DFT results

compound & method & nearest-neighbor W distance at the lowest-energy site [Å] & vertical distance above the outermost atom of the clean surface, at the minimum-energy site [Å] & QTAIM (Bader) charge at the minimum-energy site [e] & adatom local spin magnetic moment, magnitude, by Hirshfeld analysis at the energetically most favorable site [μB] \\
\hline
single Ta adatom on 1.5% biaxially tensile-strained W(110) & r2SCAN+rVV10 & 2.52 & 1.89 & 0.29 & 0.00 \\